When randomly distributed substitutional Ni on Ru sites in hexagonal Ru in P63/mmc, no. 194 (c = 12.0/100 per lattice site, no phonons, direction-averaged) is calculated with PBEsol + Kubo-Greenwood, the residual resistivity ρ0 is 29.1 micro-ohm cm and the residual electrical resistivity normalized by defect concentration is 2.4 μΩ cm per % of sites. When a complex of calcium replacing gallium and lithium replacing gallium in monoclinic Ga2O3 (charge 0, spin 1/2, on the Ga site with 4 O at a mean 1.84 Å and the Ga site with 6 O at a mean 2.00 Å, about C1 symmetry, nucleus: Ca with 6 O at 2.15 to 2.44 Å, part of the defect, 2.43 Å from the atom with the most spin) is calculated with PBEsol on HSE06 geometries, the calcium-43 NQCC is -5.32 MHz and the integrated spin magnetization in the atom's Voronoi volume is 0.001 electrons. When an additional N atom in a-Ta4N (one cell, ground-state site, nearest neighbors Ta at 2.14, 2.15, 2.18, 2.20, 2.27 and 2.30 Å) is calculated with r2SCAN (remark: a learned potential made the glass), the QTAIM charge on N is -1.74 e, the approximate volume change per added N atom is 2.6 Å3 and the max. host atom displacement (Ta moves most) is 0.13 Å. We ran ωB97X-D3(BJ) on the reactant complex of the gas-phase protolysis WO2(OH)Cl + H2O → WO2(OH)2 + HCl (singlet) and found that its entropy change from the isolated reactants at 298 K and 1 bar is -145.4 J/(mol K) and its net charge of the first reactant fragment from Hirshfeld population analysis is -0.20 e. When cobalt replacing zirconium in monoclinic ZrO2 in P21/c, no. 14 (charge -2, spin 3/2, about C1 symmetry, nucleus: O with 2 Zr at 1.97 to 2.09 Å and 1 Co at 2.06 Å, 2.06 Å from the atom with the most spin) is calculated with DD-PBE0 on HSE06 geometries, the isotropic hyperfine parameter a for ¹⁷O is -12.8 MHz, the axial component of the ¹⁷O hyperfine tensor, (A∥ − A_iso)/2 is -2.38 MHz, the oxygen-17 quadrupole coupling constant (QCC) is 0.55 MHz and the integrated spin magnetization in the atom's Voronoi volume is 0.043 electrons. When CH3CHOH adsorbed on Pt(111) is calculated with rev-vdW-DF2 (remark: this method missed its lab check), the formation energy (gas-phase references: CH4, H2O, H2) is 1.15 eV. We ran PBEsol on rescaled r2SCAN geometries on a free-standing (111) slab, 3.95 nm thick, of cubic Rh in Fm-3m, no. 225 (conduction along [1-21] at 300 K, 18 atomic planes thick) (remark: not checked against measurements; functionals differ widely on its moments) and found that its ballistic conductance divided by width (Gb/W) is 91.6 G₀/nm, its specific ballistic conductance Gb/A is 1.81 ×10¹⁵ S/m², its bulk-normalized ballistic conductance per area is 0.779 and its CRTA conductivity divided by the bulk value at identical τ is 0.667. When a complex of manganese replacing gallium and the fluorine interstitial in hexagonal GaN (charge 0, spin 3/2, about Cs symmetry, nucleus: N with 3 Ga at 1.93 to 2.05 Å and 1 Mn at 1.97 Å, 1.97 Å from the atom with the most spin, mean of 2 alike) is calculated with DD-PBE0 on HSE06 geometries, the ¹⁴N Fermi contact hyperfine constant is -1.51 MHz, the ¹⁴N anisotropic hyperfine constant b (A∥ = a + 2b) is -2.59 MHz, the ¹⁴N NQCC is 1.88 MHz and the integrated spin magnetization in the atom's Voronoi volume is -0.114 electrons.